Calculated properties

Calculations on a neutral helium interstitial defect (He_i) in tetragonal LaZr8 (No. 139) (27-atom simulation cell, Zr-rich chemical potentials) with PBEsol yield a defect formation energy of 2.4 eV. Calculations on tetragonal CoCu5Al (No. 107) with HSE06 yield a density of states within about 0.2 eV of the Fermi level of 0.247 states/eV per atom, a spin polarisation near the Fermi level of -9.37 % and a largest spin moment on one atom of 2.218 μB. Calculations on the (110) surface of CaMg5La4 (P4/mmm) (11.1 Å film) with r²SCAN yield a theoretical band gap of 0.0 eV. With PET-OMat-S (machine-learned potential), we obtain for orthorhombic Pt5NiGe3 (No. 38) an energy of formation of -0.4 eV/atom. Calculations on Cs3RbAg2Bi2 (Pm) with revTPSS yield a theoretical widest gap near the Fermi level of 0.850 eV and a theoretical gap between filled and empty levels of 0.850 eV. With r²SCAN, we obtain for hexagonal CaMg3Cu3(0001) (No. 176) (8.4 Å thick film) a surface energy of 0.9 J/m2. Calculations on tetragonal NbIr2(001) (No. 141) (18.0 Å thick film) with v2-sregTM yield a work function of 4.9 eV. With r²SCAN, we obtain for arsenic at the selenium position (AsSe) (site 1 of 3) in trigonal HfZrSe3Te (No. 164) (1 in every 18 substituted) a density of states within about 0.4 eV of the Fermi level of 0.188 states/eV per atom. With HSE06, we obtain for niobium at the vanadium position (Nb_V) in hexagonal V2W3N5 (No. 187) (1 in every 8 substituted) (remark: doubtful: the cells may differ in a second way, such as a distortion that only some of them made, so their differences needn't come from the stated change) a density of states within about 0.4 eV of the Fermi level of 0.286 states/eV per atom. With r²SCAN, we obtain for O substituting for N (site 5 of 5) in Ga4Al2N5As (P3m1) (1 in 15) a lattice constant a of 3.288 Å, a lattice constant c of 16.47 Å, a mean distance from the doped site to its 4 nearest neighbours of 2.055 Å and a change in volume per atom of 1.123 %. Calculations on lead at the aluminum position (PbAl) (site 3 of 4) in rhombohedral Al4Hf2ZrC6 (No. 160) (1 in every 16 substituted) with vdW-DF-cx (remark: doubtful: it includes the strain energy of another functional's geometry) yield a substitution energy of 3.9 eV. With PBEsol, we obtain for monoclinic Fe2Pd8Ag (No. 12) (remark: without LO-TO splitting) a top optical phonon of 221 cm-1.